Computed values

formula; case; functional; remark; molecular adsorption energy (negative if bound) [eV]
amorphous SiO2 with 4.1 OH per nm²; "(2,4-dimethylpentadienyl)(ethylcyclopentadienyl)ruthenium adsorbed on a full inhibitor layer of (dimethylamino)trimethylsilane (bound by SiMe3(NMe2) + H* → SiC3H9* + C2H7N; 2.8 per nm²), less one molecule per cell,, 1.45 nm² cell"; ωB97M-V//r²SCAN+rVV10; "not checked against measurements; one patch of a glass that a learned potential made; the slab has a lower form"; -0.91
clean Ru(0001); "tricarbonyl(trimethylenemethane)ruthenium adsorbed on a full inhibitor layer of methanethiol (bound by MeSH → CH3S* + ½ H2; 6.3 per nm²), A = 1.57 nm² per cell"; rev-vdW-DF2//r²SCAN+rVV10; not checked against measurements; -0.29
β-Si3N4(0001) with 6.0 OH/nm² and 6.0 NH/nm²; dichlorobis(cyclopentadienyl)hafnium adsorbed, A = 1.50 nm² per cell; rev-vdW-DF2//r²SCAN+rVV10; "not checked against measurements; the slab has a lower form"; -0.65
clean W(110); "HfCl4 adsorbed on a full inhibitor layer of N,N-dimethylaniline (bound by PhNMe2 → C8H10N* + ½ H2; 2.0 per nm²), A = 1.48 nm² per cell"; optB88-vdW//r²SCAN+rVV10; not checked against measurements; -0.98